- (110) Ga2SnTe surface (No. 122), top layer a half-occupied layer of Ga2SnTe, then Ga2SnTe and Ga2SnTe: r2SCAN+rVV10 outward relaxation of surface Sn atoms relative to the slab center -0.22 Å, outward relaxation of surface Te atoms relative to the slab center 0.04 Å
- (110) layered perovskite Ca3Ti2O7 surface, top layer O (out of CaO), then Ca (out of CaO) and O, from the bulk band edges: r²SCAN conduction band minimum below the vacuum level 3.24 eV
- ordered zinc-blende InGaAs2, interstitial Ru diffusion, +1 charge state, unpaired electrons: 1: r²SCAN (remark: The search reached its limit of time before it had tried every likely hop, so a lower path is likelier than usual) migration energy within the (0 0 1) plane 0.48 eV
- Cu2MgTiS4 (No. 121), Ti(Mg) defect: r2SCAN with HSE06 band edges ε(2+/1+) − Ev 0.74 eV, Ec − ε(2+/1+) 1.21 eV, ε(1+/0) − Ev 1.53 eV, Ec − ε(1+/0) 0.42 eV, ε(0/1-) − Ev 1.88 eV, Ec − ε(0/1-) 0.07 eV
- Ruddlesden-Popper Ca2MnO4 (No. 142), interstitial Ca diffusion, ion charge: 2, path: the easiest: HSE06 on a learned potential's paths activation barrier for hopping 0.39 eV
- (100) C9H11ClCuN6 surface (No. 31), top layer H, then H and N, from the bulk band edges: HSE06 ionization potential (IP) 5.95 eV
- (311) NaCl-type GaN surface, top layer a half-occupied layer of N, then Ga, from the bulk band edges: HSE06 ionization potential (IP) 6.47 eV; vs observed: GaN (P63mc): ionisation energy 7.5 eV (p-type; sum of electron affinity and band gap)
- ferroelectric LiNbO3 (No. 161), Al(Li) defect: r2SCAN with HSE06 band edges (remark: further charges may be stable) ε(2+/1+) − Ev 4.41 eV, Ec − ε(2+/1+) 0.62 eV
- (10-1) BaSrSiS4 surface (No. 11), top layer Sr, then S, from the bulk band edges: r2SCAN+rVV10 conduction band minimum below the vacuum level 1.38 eV
- ThNBr (No. 129), H(i) defect: r2SCAN+rVV10 with HSE06 band edges ε(1+/1-) − Ev 2.46 eV, Ec − ε(1+/1-) 1.17 eV
- CaMg2Au (Cmcm), dilute Si solute: r²SCAN (remark: it replaces Au) heat of solution ΔH_sol at the solubility limit 0.39 eV, volume change -5.0 Å³ per solute atom
- LaCuSe2 (No. 14), Vac(Se) defect, 4e (0.41, 0.11, 0.72), under optimal growth conditions for forming this defect: r2SCAN with HSE06 band edges (remark: further charges may be stable) defect formation enthalpy with the Fermi energy at midgap 2.88 eV
- Ti3Si0.214Ge0.786C2 (P63/mmc), random alloy: r²SCAN atomic volume 12.2 A^3/atom
- (001) orthorhombic MoRuP surface, top layer Mo, then P: r²SCAN E_surf 2.54 J m-2
- (10-10) Pd25Ge9 surface (No. 147), top layer 2 Pd, then Pd3Ge3: r²SCAN work function φ 4.74 eV
- α-Zn2V2O7, Va(O) defect, 8f site at (0.22, 0.42, 0.11): r2SCAN with HSE06 band edges (remark: further charges may be stable) zero-phonon line for hole capture in charge state +1 2.40 eV, lattice relaxation energy for hole capture by the +1 charge state 0.77 eV, ⟨ħω⟩ (h⁺ capture, initial q = +1) 91 meV, lower-bound estimate of the Huang–Rhys parameter S for hole trapping in charge state +1 8.5, classical barrier for nonradiative hole capture in charge state +1 0.87 eV, PL peak position for radiative hole capture by the +1 charge state 1.63 eV